First-principles data

1. α-aluminum oxide, Sb on the Al site, charge -2, atom: Sb with 3 O at 2.10 Å, part of the defect: HSE06 ΔSCF on r²SCAN geometries (remark: such values missed their lab check, which had only other elements) core-level Sb 3d binding-energy shift (relative to Sb on Al's site at charge +2) -5.95 eV
2. silicon-I, Ge on a lattice site neighboring Sb on a lattice site, charge +1, atom: Sb with 3 Si at 2.55 Å and 1 Ge at 2.60 Å, part of the defect: r²SCAN ΔSCF (remark: such values missed their lab check, which had only other elements; one k-point can split like atoms by about 0.3 eV) core-level Sb 3d binding-energy shift (relative to Sb on Si's site at charge +1) -0.04 eV, initial-state part of the Sb 3d shift (relative to Sb on Si's site at charge +1) -0.02 eV, final-state (screening) part of the Sb 3d shift (relative to Sb on Si's site at charge +1) -0.02 eV
3. wurtzite gallium nitride, Sb on the Ga site, charge 0, atom: Sb with 4 N at 2.09 to 2.67 Å, part of the defect: HSE06 ΔSCF on r²SCAN geometries (remark: such values missed their lab check, which had only other elements) core-level Sb 3d binding-energy shift (relative to Sb on Ga's site at charge +2) -2.21 eV